At the LDA level, 1T-HfS2 (P-3m1) (-3% biaxial strain in the (0001) plane) shows a hole effective mass (harmonic mean over directions) of 0.307 m_0, a strain energy E_s of 22.94 meV per atom and a half-trace of the in-plane stress tensor (compression negative) of -5.969 GPa.